Formula, System, Functional, Calculated smallest direct gap [eV], expt.
cotunnite hafnium(IV) oxide, "+2.4% biaxial strain parallel to (001), zero out-of-plane strain", RS-DDH, 5.170, unstrained HfO2 (phase not stated): smallest direct gap 5.9 eV